First-principles data

- the aqueous cleavage of the Si-Si bond of Si(OH)3-SiH3 (a cluster model of silicon) by F⁻, 3 further explicit waters, etchant at 1 mol/L, associative path: ωB97M-V/C-PCM//B3LYP-D4 (remark: this method missed its lab check; the change with temperature is unreliable) log10 of the reaction rate per bond in 1/s from the Eyring equation at 80 °C with 1 M etchant 5.4
- anatase TiO₂(001) hydroxylated to 4.7 terminal OH groups/nm², surface O atom (bonded to Ti, and to Ti of the adsorbate; accepting an H bond from O; 0.3 Å below the adsorbate-free surface's top heavy atom) beside the adsorbed product of the step O-H* + O-Ti(NMe2)3* → (O)2Ti(NMe2)2* + HNMe2 (earlier: Ti(NMe2)4 binds at O-H and loses NMe2 as HNMe2), coverage 0.78 per nm²: r2SCAN+rVV10 (remark: the real surface's full reconstruction is left out; the product may have lower forms) bond length d(O-Ti) 1.85 Å, interatomic distance of the O-Ti bond (substrate to adsorbate) 1.88 Å, H···acceptor distance of the hydrogen bond accepted from O 1.68 Å
- clean W(100), one impact of a neutral 8 eV He atom, incident along the normal, on a line that passes 0.93 Å from W at the top and 1.44 Å from W 1.5 Å below the top, slab at 0 K, depths below the host's highest atom, negative above it: r2SCAN molecular dynamics (remark: one trajectory, not a mean) distance between the projectile and the closest atom at time 19.6 fs 1.88 Å, distance between the projectile and the closest atom at time 23.6 fs 1.61 Å, distance between the projectile and the closest atom at time 32 fs 1.98 Å, distance between the projectile and the closest atom at time 39.1 fs 2.44 Å, distance between the projectile and the closest atom at time 42.5 fs 2.75 Å, distance between the projectile and the closest atom at time 49.4 fs 3.64 Å
- TiN(100) (clean surface), bis(cyclopentadienyl)ruthenium adsorbed on a full inhibitor layer of butanal (bound by butanal → C4H7O* + ½ H2; 5.6 per nm²), 1.78 nm² cell: r2SCAN+rVV10 (remark: not checked against measurements) molecular adsorption energy, E(surface + molecule) − E(surface) − E(molecule) -0.63 eV
- 4H-SiC [P63mc], Cl on C's site, 4H polytype, hexagonal (h) C site, charge +3, no free-carrier scattering, 1e20 defects/cm³, averaged over directions: PBEsol (partly with r2SCAN force constants) + T-matrix and Boltzmann transport (remark: the same calculation in r2SCAN missed its lab check on dopants that give free carriers; the defect's scattering is probably a little low; from a small supercell, whose images affect the defect strongly) phonon thermal conductivity at 300 K with defect-induced force-constant changes but no mass difference 252 W/(m K)
- cation-deficient rocksalt GaN with 12.5% Si and 4.17% compensating vacancies on the cation sublattice, stress-free, one quasi-random Ga40Si6N48 cell: r²SCAN (remark: not checked against measurements) unit-cell parameter a 4.187 Å
- the Σ5 (210)[001] symmetric tilt grain boundary in fcc Al: r²SCAN minimum Al-Al distance 2.54 Å
- amorphous Ga-Zn oxide (Ga:Zn = 1:5), Zn atom (neighbours O at 1.93, 2.06 and 2.10 Å; nearest metal Zn at 2.90 Å; 1.84 Å from the defect) with the most spin in its sphere at an O vacancy (charge +1; the missing O was bonded to 4 Zn; nearest metals Zn at 1.8 Å, Zn at 2.3 Å, Zn at 2.5 Å, Zn at 2.7 Å and Zn at 3.1 Å): HSE06 on r2SCAN geometries (remark: not checked against measurements; a learned potential made the glass; it may ionize in a larger cell; the isotropic part lacks core polarization; this form is never the stable one in HSE06) isotropic part of the ⁶⁷Zn hyperfine interaction 547 MHz, principal ⁶⁷Zn hyperfine coupling constant of smallest magnitude 537 MHz, principal ⁶⁷Zn hyperfine coupling constant of intermediate magnitude 537 MHz, largest-magnitude principal value of the ⁶⁷Zn hyperfine tensor 566 MHz
- TiSi₂ [Fddd], Cl bound to the Ti vacancy, Cl next to 4 Ti and 6 Si, one Si atom moved from its own site to a site of Ti: r²SCAN Bader charge on Cl -0.78 e, volume of the Cl atom's Bader basin 17.3 Å³
- alpha-quartz SiO₂ [P3₂21], Oᵢ-Zr_Si pair, charge +2, spin 1, about C1 symmetry: DD-PBE0 on HSE06 geometries total spin population on the O atoms 1.98 electrons, total spin population on the Si atoms 0.02 electrons, total spin population on the Zr atoms 0.00 electrons
- (102)[010] symmetric tilt grain boundary in θ-CuAl2: RPBE (remark: not checked against measurements) work of separation, W_sep 1.84 J m⁻²
- low-density amorphous InGaZnO₄ (5.53 g/cm³), In atom (neighbours O at 2.14, 2.16, 2.18, 2.22 and 2.31 Å; nearest metal Ga at 3.11 Å; 2.08 Å from the defect) at an O vacancy (charge +1; the missing O was bonded to 2 In and 1 Zn; nearest metals In at 2.1 Å, In at 2.1 Å, Zn at 2.7 Å, Zn at 3.6 Å and Zn at 3.7 Å): LAK on r2SCAN geometries (remark: a learned potential made the glass; it may ionize in a larger cell; this form is never the stable one in HSE06) site-projected s spin magnetisation (PAW sphere) 0.053 electrons, p component of the local spin magnetization in the PAW sphere 0.036 electrons, local d spin magnetization in the PAW sphere 0.005 electrons
- Ta-terminated rock-salt TaN(111) / bcc W(110) junction, listed from the bottom up, matched at 5:6 surface cells, strained by up to 1%, each crystal's close-packed rows turned from the last one's by 19°: r²SCAN (remark: an idealized interface) net Bader charge per unit area on the bottom TaN layer 2.6 e/nm², Q_Bader/A of the upper W -2.6 e/nm²
- third transition state in the aqueous cleavage of the Si-O bond of SiF3-OSiF3 (a cluster model of SiO2) by HF with H3O⁺, 3 further explicit waters, etchant at 1 mol/L, its parts already together, associative path; at this point: H transfer: ωB97M-V/SMD//B3LYP-D4 Wiberg bond index of the Si–O bond to the leaving group 0.39, IAO partial charge of the central Si 2.01 e, intrinsic atomic orbital (IAO) charge of the departing oxygen -0.92 e
- AlNi [Pm3̄m], Ta diffusion via vacancies, on Al's site, paired with a vacancy of Al: r²SCAN (remark: not checked against measurements) binding energy of the solute–vacancy pair (positive values mean binding) 0.33 eV
- isolated neutral In–Os atom pair, lowest electronic state found, relative to the separate atoms: scalar-relativistic PBE0 (remark: not checked against measurements; lacks spin-orbit coupling, which matters here) two-body interaction energy at 1.1 Å separation 182.1 eV, two-body interaction energy at 1.2 Å separation 118.2 eV, two-body interaction energy at 1.3 Å separation 77.05 eV, two-body interaction energy at 1.4 Å separation 50.37 eV, two-body interaction energy at 1.5 Å separation 33.02 eV, two-body interaction energy at 1.6 Å separation 21.37 eV